First-principles data

According to RPBE//rev-vdW-DF2, the reaction NH3* + Cl* → NH2* + HCl* on Al-terminated Al3Ti(110) (remark: not checked against measurements) has a reaction energy with each species adsorbed separately of 0.92 eV.
According to RPBE on rescaled r2SCAN geometries, an isolated 1.9 nm thick (110) slab of RuAl (ruthenium monoaluminide) (Pm3̄m) (9 atomic layers, with 7.9 H atoms/nm² adsorbed in an ordered layer on the top face) (remark: a slightly lower magnetic state may exist) has a DOS at EF per conductor atom of 0.941 states/(eV atom).
At the HSE06 on r2SCAN geometries level, an O atom (bonded to 3 In and 1 Ga at 1.88 to 2.45 Å) in amorphous In-Ga-Zn oxide (In:Ga:Zn = 2:1:1) (defect-free, quenched sample 3) (remark: such values missed their lab check; a learned potential made the glass) shows a C_Q (e²qQ/h) of ¹⁷O of 2.81 MHz.
At the r2SCAN + transition-state theory with a kT/h prefactor level, a regular O atom near the interface of amorphous Al2O3 on amorphous InGaZnO4 (6.6 Å into the amorphous InGaZnO4 from interface 2, total charge +1, reaction: O-H → H on another O, sought towards the channel's middle) (remark: one path at one site in one model; may include a change elsewhere in the stack; the products have a lower arrangement; not checked against measurements) shows a log10 of the ZPE-corrected reverse rate constant in s⁻¹ at 125 °C of 7.0 and a log10 of the ZPE-corrected reverse rate constant in s⁻¹ at 400 °C of 9.7.
According to r2SCAN+rVV10, single tantalum atom on free-standing monolayer 1H-MoS₂ with O in place of both S atoms of one column (remark: this method missed its lab check) has a penetration transition-state energy vs. free atom of -2.54 eV, a saddle-point energy for Ta permeation through the sheet, relative to bulk Ta of 5.77 eV and an energy at the through-sheet saddle point with respect to an adatom on the defect-free sheet of 0.58 eV.
According to HSE06, Pt replacing Si in alpha-quartz silicon(IV) oxide (P3₂21) (charge 0, spin 1, about C2 symmetry, nucleus: Si with 4 O at 1.61 to 1.63 Å, 3.17 Å from the atom with the most spin, mean of 2 alike) (remark: the isotropic part lacks core polarization) has a ²⁹Si principal hyperfine coupling constant (smallest in magnitude) of 4.58 MHz, a ²⁹Si A-tensor principal component of second-largest magnitude of 5.39 MHz and a ²⁹Si principal hyperfine coupling constant of largest magnitude of 5.77 MHz.
At the r2SCAN+rVV10 level, the reaction Ru(tmm)(CO)3 → C7H5O3Ru* + H* (by C-H scission; Ru(tmm)(CO)3 = tricarbonyl(trimethylenemethane)ruthenium) at a full inhibitor layer of methanesulfonic acid (bound by MeSO3H → CH3SO3* + ½ H2; 5.7 per nm²) on bare Ru(0001) (1.57 nm² cell) (remark: not checked against measurements; includes a rearrangement of the surface; the inhibitors move aside, over an unknown barrier) shows a reaction energy from the separated reactants to the adsorbed products of 2.22 eV.
According to HSE06, Co in an interstitial position in diamond cubic elemental silicon (Fd3̄m) (in its lowest form at each charge) (remark: the spin is unsure) has a relaxation volume of the defect with charge 0 of 5.9 Å³, a formation energy sensitivity to equibiaxial tensile strain in the (001) plane for the defect with charge 0, ∂E_form/∂ε of -45 meV/% and a ∂E_form/∂ε for [110] uniaxial loading with free lateral relaxation, tensile strain positive, charge 0 of -21 meV/%.
According to r²SCAN, a Zn atom (bonded to 5 O; 3.04 Å from the defect) at an O vacancy holding one H (charge +1; as H on metal; the missing O was bonded to 2 In and 1 Zn; nearest metals In at 2.1 Å, In at 2.1 Å, Zn at 2.3 Å, Ga at 2.9 Å and Zn at 3.1 Å) in amorphous InGaZnO4 (remark: such values missed their lab check; a learned potential made the glass; the structure isn't a minimum in HSE06) has a C_Q (e²qQ/h) of ⁶⁷Zn of 21.8 MHz and an EFG asymmetry parameter η of 0.18.
At the r²SCAN level, a single F atom inserted into amorphous TiN (in one cell, at the highest saddle of the easiest endless path, with nearby atoms Ti 1.94, Ti 2.05, N 2.16, Ti 2.25 Å away) (remark: a learned potential made the glass; no mode is imaginary here, as the unstable one also moves the host) shows a F vibrational frequency (frozen host, lowest of three modes) of 106 cm-1, a rigid-host ν_vib(F) for the middle of the three modes of 361 cm-1 and a vibration frequency of the stiffest of the three fluorine modes in a static host of 584 cm-1.
According to r2SCAN+rVV10, Fe(acac)3 adsorbed on bare Cu(111) (undissociated, 0.67 molecules/nm²) (remark: partly dissociated, with a bond stretched by over 18%) has a surface deformation energy of 0.23 eV, an adsorbate contribution to the deformation energy of 1.92 eV, an interaction energy of the strained adsorbate and surface in the distortion/interaction analysis of -4.14 eV and an E_ads,nl (nonlocal dispersion part of the adsorption energy) of -1.51 eV.
According to PBE0-D3(BJ)//ωB97X-D3(BJ), the dissociative attachment of a free electron to AlH₂(SH) (gas phase, products AlH(SH)⁻ and H) (remark: not checked against measurements) has a 0 K thermochemical limit for the reaction of 1.91 eV.
According to ωB97M-V/SMD//B3LYP-D4 with 12 explicit outer waters plus a DLPNO-CCSD(T) correction found without them, the reaction [InCl₂(H₂O)₄]⁺ + Cl⁻ ⇌ [InCl₃(H₂O)₃] + H₂O in aqueous solution (remark: the same calculation in ωB97M-V/SMD missed its lab check; the method's mean absolute error on like measurements is 2.3 log units) has a log₁₀ K_bind (25 °C) of -3.2.
At the PBEsol on rescaled r2SCAN geometries level, one Cl atom captured by the Si monovacancy in RuSi (ruthenium monosilicide) (Pm3̄m) (Cl next to 8 Ru and 6 Si, including the vacancy's formation, Cl taken from Cl2 gas, removed Si referred to the pure element) (remark: not checked against measurements) shows a solution energy E_sol excluding zero-point energy of 3.90 eV and a solution energy with zero-point vibrational energy (ZPVE) evaluated at the r2SCAN level of 3.92 eV.
According to HSE06 on r2SCAN geometries, an O atom (bonded to 1 Ga and 3 Zn; 3.02 Å from the defect) at interstitial H (charge -1; as a hydroxyl; nearest metals Zn at 2.4 Å, Ga at 2.5 Å, Zn at 2.6 Å, In at 2.8 Å and In at 3.0 Å) in amorphous In-Ga-Zn oxide (In:Ga:Zn = 5:1:6) (remark: such values missed their lab check; a learned potential made the glass; it may ionize in a larger cell; metals trap two of the electrons, and in HSE06 such forms are almost never as stable as charge +1) has a C_Q (e²qQ/h) of ¹⁷O of -3.49 MHz.
At the r2SCAN+rVV10 level, the band of the scissor of NH2 bonded to Si (6 modes per cell) at the reacting site before the step N-MoF5* + N2H4 → N-MoF4(NHNH2)* + HF (earlier: MoF6 binds at N-H and loses F as HF; one surface proton had also moved) on β-Si₃N₄(0001) surface terminated with 6.0 NH₂ and 6.0 NH per nm² (1.5 nm² cell) (remark: such values missed their lab check in r2SCAN+rVV10) shows a harmonic frequency ω of the band's lowest-frequency mode of 1535 cm-1, a position of the band's highest-lying mode in the harmonic approximation of 1557 cm-1, a vibrational wavenumber (harmonic, probing field normal to the surface) of 1554 cm-1 and an IR frequency in the harmonic approximation, with the E-field along the surface of 1541 cm-1.